First-principles data

crystal	symmetry	functional	valence-band spin splitting [meV]	spin-splitting parameter α of the valence band [eV Å]	spin splitting Δ$_{CB}$ [meV]	SOC-induced spin-splitting parameter α (conduction band) [eV Å]
AgSnSbS4	Imma	r2SCAN with spin–orbit coupling	0.00	0.00	0.00	0.00